Within r2SCAN, WSi2 (C11b), (114)[1-10] symmetric tilt GB, P on Si site (solute on the Si site 0.2 Å away from the interface plane, boundary area of 0.82 nm² per solute atom) (remark: not checked against measurements) is found to have a segregation energy from a substitutional site in bulk WSi2 (negative if bound) of -0.48 eV.